Simulation summary

According to r²SCAN, a (4 0 1)-oriented N4 Sc1 Zr5 surface (C2/m) has a work function φ of 3.43 eV. According to r²SCAN, In32 O72 Sb1 Sc15 (P3) has an E<sub>f</sub> of -2.42 eV/atom. At the r²SCAN level, In1 Lu1 Pd1 (P-62m) shows a G of 38 GPa and a modulus of elasticity in tension of 102 GPa. At the r²SCAN level, V2Fe7 (P-3m1) shows a mass density of 7.59 g/cc, a decomposition energy (negative if stable) of -2 meV/atom, a cohesive energy E<sub>c</sub> of 4.78 eV/atom and a density of states at the Fermi level of 0.40 per eV per atom. According to r²SCAN+rVV10, Pt6 Si5 (P2<sub>1</sub>/m) has a G of 80 GPa and a modulus of elasticity in tension of 213 GPa. At the r²SCAN level, an interstitial Si atom in Al4 C5 Zr2 (R-3m) shows a relaxation volume of one Si interstitial of 1.6 Å³ and a change in total magnetic moment of the cell on adding one Si atom of 0.00 Bohr magnetons. At the r²SCAN level, Hf1 N6 Zr4 (Cmcm) shows an E<sub>f</sub> of -1.85 eV/atom. According to HSE, argutite (GeO<sub>2</sub>) has an electron complexity factor (HSE06) of 1, a m<sub>e</sub>* (HSE06, lightest direction) of 0.24 m₀, an effective mass m* of electrons along the axis of largest mass from the HSE06 hybrid functional of 0.31 m₀, an assured n-type complexity factor calculated with the HSE06 hybrid functional of 1, an assured conduction-band density of states effective mass at the HSE06 level of 0.28 m₀ and a min[E<sub>CB2</sub>(k) − E<sub>CB1</sub>(k)] for k near the CBM (HSE06, up to 5 eV) of 4.15 eV. At the HSE level, C2 Mg1 N2 S2 (C2/c) shows a computed smallest direct gap of 4.53 eV, a mass density of 1.79 g/cc and a decomposition energy (negative if stable) of 285 meV/atom. According to r²SCAN, a neutral vacant La site in Hf1 La1 Pt1 (I4/mmm) (La-rich) has a formation energy E<sub>f</sub> of 2.33 eV. At the r²SCAN+rVV10 level, Cs2 Ge1 Te4 (Pnma) shows a volume per atom of 39.6 Å3/atom. According to r²SCAN, a (1 0 0)-oriented Fe13 Ga3 surface (Amm2) has a r2SCAN-calculated energy of nondissociative adsorption of NH<sub>3</sub> of -0.61 eV. According to r²SCAN+rVV10, a (1 1 0)-oriented ordered In<sub>0.875</sub>Al<sub>0.125</sub>As surface (F-43m) has a γ<sub>surf</sub> of 0.72 J/m². According to r²SCAN+rVV10, As3 Ge3 Rb1 (Pnma) has a bulk modulus B<sub>0</sub> of 24 GPa. According to DFT-LDA, a (1 0 1)-oriented Co1 Ni1 Si4 surface (P4/mmm) (no spin) has a γ<sub>surf</sub> of 1.59 J/m². According to HSE, Ca1 O4 W1 (C2/c) has a computed smallest direct gap of 5.12 eV. According to r²SCAN, NiIrSi2 (Pmc21) has a G of 92 GPa and a modulus of elasticity in tension of 239 GPa. At the r²SCAN level, ScNi31 (I4/mmm) shows a bulk modulus B<sub>0</sub> of 205 GPa. At the r²SCAN level, In3 Mg1 Zr5 (P6<sub>3</sub>/mcm) shows a volume per atom of 22.2 Å3/atom. At the HSE level, Bi2 Ge1 Te4 (R-3m) shows a computed energy gap of 1.01 eV. In experiments on it, the band gap is 0.2 eV (0 K). According to a fit to the RPA's screening (on r²SCAN's bands), Ca3 Ga2 P4 (C2/c) has a reciprocal screening length of 1.23 Å⁻¹. At the r²SCAN level, interstitial H in HfAs2 (Pnma) shows a H–host binding energy for a single guest atom of -1.14 eV, a relaxation volume of one H interstitial of 6.6 Å³ and a change in total magnetic moment of the cell on adding one H atom of 0.00 Bohr magnetons. At the r²SCAN+rVV10 level, Ta3S2 (Aem2) shows an elongation of the Wulff shape of 1.71, an ECS flatness of 2.48, a fractional area of the dominant set of symmetry-equivalent faces on the Wulff polyhedron of 58 %, an average surface energy of the equilibrium crystal shape of 0.825 J/m², a 5 nm particle formation energy of -0.732 eV/atom and a sphericity of the Wulff shape of 0.71. At the r²SCAN level, Co6 Cr1 Ga5 (Cmmm) shows a bulk modulus B<sub>0</sub> of 183 GPa. At the an optimally tuned hybrid (PBE-based, with a spin-orbit correction) level, Ba1 O3 Zn2 (Immm) shows a computed difference between the minimum direct gap and the fundamental gap with the optimally tuned hybrid functional of 0.52 eV. At the r²SCAN level, La2(SeO3)3 (Pnma) shows a G of 27 GPa and a modulus of elasticity in tension of 70 GPa. According to r²SCAN+rVV10, Pt2BiSb (P-6m2) has a net magnetization of 0.00 Bohr magnetons per atom. According to r²SCAN, As7 Ni12 Tm2 (P-6) has a volume per atom of 13.4 Å3/atom. At the r²SCAN level, Zn8RuTa7O28 (P1) shows a bulk modulus B<sub>0</sub> of 132 GPa. According to HSE, wolframite-type ScTaO<sub>4</sub> has a lowest antisite pair formation energy of 1.01 eV. At the r²SCAN level, a (1 1 0)-oriented ordered Mg<sub>0.5</sub>Cd<sub>0.5</sub>O surface (I-42d) shows a γ<sub>surf</sub> of 1.21 J/m². According to r²SCAN+rVV10, Na2 O2 Sn1 (P-1) has a net magnetization of 0.00 Bohr magnetons per atom.